Computed values

With DFT-PBEsol, we obtain for ytterbium nickel phosphide (Yb2Ni12P7) (space group P-6) (remark: doubtful: the average over energy may be far from the value at the Fermi level itself, and can even change the other way) an average DOS within approximately ±0.4 eV of the Fermi level of 1.153 states/eV per atom.
Calculations on the (100) surface plane of cadmium mercury telluride (CdHg2Te3) (space group I-4m2) (9.2 Å thick) with r2SCAN+D4+SOC (remark: doubtful: it includes the strain energy of another functional's geometry) yield a γ_surf of 0.26 J m⁻².
Calculations on neodymium iridium silicide (NdIrSi3) (space group I4mm) with BEEF-vdW yield an average DOS within approximately ±0.2 eV of the Fermi level of 0.874 states/eV per atom, a spin polarization around the Fermi energy of 68.25 % and a highest spin moment of any atom of 3.060 μ_B.
Calculations on a neutral vacancy on the O sublattice (VO) (site 1 of 3) in scandium bismuth oxide (ScBi3O6) (space group P21/c) (vs. pure elements, 40 atoms/cell) with DFT (r2SCAN) yield an E_form of 3.72 eV.
With r2SCAN+SOC, we obtain for the (10-10) surface plane of barium copper phosphide (Ba2Cu6P3) (space group P-62m) (20.0 Å thick) (remark: doubtful: the cells may differ in a second way, such as a distortion that only some of them made, so their differences needn't come from the stated change) a workfunction of 2.60 eV.
Calculations on neutral interstitial O (O_{i}) in Sr3GeO (space group Imma) (vs. pure elements, 30 atoms/cell) with r2SCAN+rVV10 yield an E_form of -4.09 eV.
With hybrid DFT (HSE06), we obtain for the silver indium diselenide (11-20) surface (space group R3m) (8.6 Å thick) a calculated VBM–CBM gap of 1.54 eV. Experimentally, bulk AgInSe2 (I-42d) has a band gap of 1.2 eV.
Calculations on neutral antisite Ga on the Al sublattice (GaAl) in ordered Ga0.75Al0.25P0.75Sb0.25 (space group Amm2) (vs. pure elements, 32 atoms/cell) with DFT-PBEsol yield an E_form of 0.12 eV.
Calculations on the (100) surface of KPdH (space group Cmcm) (13.6 Å film) with vdW-DF2 (remark: doubtful: it includes the strain energy of another functional's geometry) yield a γ_surf of 0.39 J m⁻².
With DFT (r2SCAN), we obtain for the (010) surface of Ag2SiTe3 (space group Cc) (6.6 Å film) a γ_surf of 0.27 J m⁻².
With r2SCAN+D3(BJ)-ATM, we obtain for a Sb dopant on a Se site (SbSe) (site 1 of 2) in a sheet of Zr3S2Se4 (1 in every 12 substituted) a calculated largest gap near EF of 0.307 eV and a calculated HOMO-LUMO gap of 0.000 eV.
Calculations on the (10-11) surface of Ta2W3 (space group R-3m) (15.0 Å film) with DFT (r2SCAN) yield an average DOS within approximately ±0.2 eV of the Fermi level of 0.604 states/eV per atom.